| crystal | symmetry | case | method | remark | result | lab value |
|---|---|---|---|---|---|---|
| orthorhombic PbSrHf2O6 | Pmm2, #25 | - | SevenNet-l3i5+D3(BJ) (machine-learned potential) | - | B0 152 GPa | - |
| TaSiC2 | P-4m2 | - | r2SCAN | - | N(E) within ~0.2 eV of EF 0.512 states/eV per atom; average electron speed at the Fermi level 4.018 10⁵ m/s | - |
| WMo3Te8 | Pmm2 | - | rev-vdW-DF2 | doubtful | orientationally averaged effective hole mass (harmonic average) 1.532 m_e | - |
| orthorhombic gold dioxide | Cmcm, #63 | +1.5% (001) biaxial strain | rev-vdW-DF2 | - | N(E) within ~0.2 eV of EF 0.772 states/eV per atom | - |
| trigonal In2NSb | P3m1, #156 | - | WC | - | N(E) within ~0.2 eV of EF 0.409 states/eV per atom; average electron speed at the Fermi level 4.457 10⁵ m/s | - |
| BaSrTi2O6 | I4mm | +1.2% biaxial strain in the (001) plane | PBEsol | doubtful | orientationally averaged effective hole mass (harmonic average) 1.147 m_e | - |
| rhombohedral Pt3NiAl4 | R3, #146 | - | PET-OMat-S (machine-learned potential) | - | ΔEf -0.95 eV/atom | - |
| GaBP2 | P-3m1 | on the lattice of AlBP2 | optB88-vdW | - | N(E) within ~0.2 eV of EF 0.296 states/eV per atom | - |
| orthorhombic Ta2Ru3Co3 | Pmmm, #47 | +6.75% shear, axes [010] and [100] | PBE | - | calculated E_gap 0.00 eV | - |
| cubic MnGa4 | Im-3m, #229 | uniaxial ε_[111] = +3%, ε⊥ = 0 | SevenNet-0 (machine-learned potential) | - | E_strained − E_unstrained 6.352 meV/atom; uniaxial stress (tension positive) 3.710 GPa | - |
| orthorhombic lead(II) titanate | Amm2, #38 | - | PBE | - | calculated Eg^dir 2.655 eV | - |
| tetragonal yttrium orthotantalate | P-4m2, #115 | - | r2SCAN | - | calculated E_gap 2.83 eV | YTaO4 (phase not stated): optical gap = 5.1 eV (undoped, absorption and luminescence spectra) |
| rhombohedral PtCu4 | R-3m, #166 | +1.5% (0001) biaxial strain | r2SCAN | - | N(E) within ~0.2 eV of EF 0.331 states/eV per atom; mean in-plane normal stress in the tension-positive convention 4.810 GPa | - |
| monoclinic hafnium(IV) silicate | P2, #3 | - | PBE | doubtful | orientationally averaged effective hole mass (harmonic average) 2.872 m_e | - |
| trigonal Ta5WN6 | P-31m, #162 | - | PBEsol | - | calculated E_gap 0.00 eV | - |
| trigonal MgCd2SnO4 | P3m1, #156 | - | PBE | - | ΔEf -1.33 eV/atom | - |